Calculations on Ni5Ir4Ga4 (space group I4/m) with r2SCAN yield a mean atoms-in-molecules (AIM) charge on Ni of -0.04 e, a mean atoms-in-molecules (AIM) charge on Ir of -0.58 e and a mean atoms-in-molecules (AIM) charge on Ga of 0.63 e.
With r2SCAN, we obtain for cotunnite hafnia (space group Pnma) a ΔE(VB1–VB2) of 0.00 eV.
Calculations on Nb3Ru2 (space group P4/mmm) with r2SCAN yield a ΔHf of -0.21 eV/atom.
With r2SCAN, we obtain for BaSrNb2O6 (space group P4/mmm) a ΔHf of -3.10 eV/atom.
With HSE06, we obtain for CaMnF5 (space group C2/c) a max abs(m) in Mn atomic spheres of 3.26 μB.
With HSE06, we obtain for CsSrPuCl6 (space group P-31c) a calculated lowest direct bandgap of 3.74 eV.
With r2SCAN, we obtain for Nb2MnPt3 (space group Cmmm) a volume per atom of 15.7 Å³/atom.
With r2SCAN+rVV10, we obtain for Gd3GaCl3 (space group Pm-3m) a ΔHf of -1.78 eV/atom.
With r2SCAN, we obtain for Sr2AgRuO6 (space group R3) a calculated bandgap energy of 0.09 eV.
With r2SCAN, we obtain for Nb2Ru2In (space group Cmcm) a volume per atom of 16.4 Å³/atom.
Calculations on Hf3Rh2Zn3 (space group P-62m) with r2SCAN yield a wavelength at the reflectance minimum of 490 nm and a minimum reflectance of the dip of 48 %.
Calculations on CuGaP2Cl4 (space group Ccce) with r2SCAN+rVV10 yield an electron effective mass m* of 7.90 mₑ.